PbAlGaO4 (Cc)
functional: DFT-LDA
remark: doubtful
hole effective mass m_h* harmonically averaged over directions: 1.474 mₑ